Simulation summary

| crystal | system | theory | remark | substrate workfunction (WF) before SAM deposition [eV] |
|---|---|---|---|---|
| clean β-Mo₂N-structure W₂N(001), tetragonal phase | ordered monolayer of the amine C8H19N (R-NH2 → RNH2*, R = octyl), 5.46 molecules per nm², 1 per cell | optB88-vdW on rev-vdW-DF2 geometries | not checked against measurements; noisy by about 0.05 eV | 4.23 |